* TiVAl2 (P4/mmm, No. 123): r²SCAN lattice constant a 2.731 Å, lattice constant c 8.055 Å